First-principles data

a-InGaZnO4 obtained at a quenching rate of 270 K ps⁻¹, In atom (neighbours O at 2.05, 2.11, 2.12, 2.12 and 2.32 Å; nearest metal Zn at 3.23 Å; 2.29 Å from the defect) at an O vacancy (charge +1; the missing O was bonded to 3 In and 1 Ga; nearest metals In at 2.1 Å, In at 2.3 Å, Ga at 2.7 Å, In at 2.8 Å and In at 3.6 Å); r²SCAN (remark: a learned potential made the glass; it may ionize in a larger cell; this form is never the stable one in HSE06); local s spin magnetization inside the PAW sphere: 0.004 electrons; p-orbital spin population in the atom's PAW sphere: 0.003 electrons; d-projected spin population within the atomic PAW sphere: 0.002 electrons